According to a dielectric-dependent hybrid + spin-orbit coupling, LaScO3/BiLuO3 on BiLuO3(001) (remark: this method failed a lab check: barrier for electrons) has an electron barrier from the first layer into the second of -1.551 eV.
According to r2SCAN+rVV10 with HSE06 band edges, the hexagonal WB2(10-12)/hexagonal Si3N4(10-10) interface (remark: this method failed a lab check: a barrier's change between two metals on one substrate) has an electron barrier of 3.34 eV and a hole barrier of 2.45 eV.